First-principles data

Calculations on MoO2F_ads on molybdenum (111) with detailed balance with unit sticking on optB88-vdW//rev-vdW-DF2 (remark: the same calculation in rev-vdW-DF2 missed its lab check on binding energies) yield a log10 of the desorption rate constant in s⁻¹ (200 °C) of -50.0, a log10 of the desorption rate constant in s⁻¹ (300 °C) of -37.9 and a log10 of the desorption rate constant in s⁻¹ (400 °C) of -29.5.